Calculations on NaRb2TlI6 (R-3) with LDA (remark: doubtful: it includes the strain energy of another functional's geometry) yield an E_f of -1.21 eV/atom.
With PET-MAD-S 1.6 (machine-learned potential), we obtain for Ca2NF (No. 166) an E_f of -2.28 eV/atom.
Calculations on Cs2K2Cd4As3P (Cm) with TM (remark: doubtful: it includes the strain energy of another functional's geometry) yield an E_f of -0.35 eV/atom.
With r2SCAN+D3(BJ), we obtain for SnPt2S6 (No. 12) an E_f of -0.56 eV/atom.
With PBEsol+D3, we obtain for KMgAsCl6 (P312) an E_f of -1.51 eV/atom.
With SevenNet-l3i5 (machine-learned potential), we obtain for K3AuO2 (No. 72) an E_f of -1.00 eV/atom.
With PET-OMat-S (machine-learned potential), we obtain for ScInS3 (No. 161) an E_f of -1.19 eV/atom.
Calculations on In4AlPSb4 (R3m) with r2SCAN+SOC yield an E_f of -0.24 eV/atom.
With PET-OMat-S+D3(BJ) (machine-learned potential), we obtain for MgP2 (No. 33) an E_f of -0.33 eV/atom.
With MS2, we obtain for ZnPt2Ga (I4/mmm) (remark: doubtful: it includes the strain energy of another functional's geometry) an E_f of -0.60 eV/atom.
Calculations on NbTi3Si4 (No. 6) with PBEsol yield an E_f of -0.81 eV/atom.
Calculations on HfNbTi2N4 (No. 139) with r2SCAN yield an E_f of -1.71 eV/atom.
With vdW-DF3-opt2, we obtain for Ti6Nb2CN (Fm-3m) an E_f of -0.57 eV/atom.
Calculations on Mg3VRh4 (R-3m) with PBEsol yield an E_f of -0.46 eV/atom.
Calculations on Sc2SiSe (No. 166) with AM05 yield an E_f of -1.18 eV/atom.
With OFR2, we obtain for In2Ag2SnSb (No. 99) an E_f of 0.05 eV/atom.
With PBEsol, we obtain for MgMn2O3 (C2/m) an E_f of -1.73 eV/atom.
Calculations on In2PtAg (No. 123) with r2SCAN yield an E_f of -0.22 eV/atom.
Calculations on InGa3P2Sb2 (No. 5) with PBEsol+D3(BJ) (remark: doubtful: it includes the strain energy of another functional's geometry) yield an E_f of -0.15 eV/atom.
With PBEsol, we obtain for Ba2CrO4 (No. 139) an E_f of -2.53 eV/atom.
With LDA, we obtain for MgLaCu2P2 (No. 164) an E_f of -0.77 eV/atom.
Calculations on VTa5Pt2 (No. 115) with PBEsol yield an E_f of -0.41 eV/atom.
Calculations on K6O2S (No. 162) with HSE06 yield an E_f of -1.00 eV/atom.
Calculations on ScGe2NbO8 (No. 82) with r2SCAN yield an E_f of -2.54 eV/atom.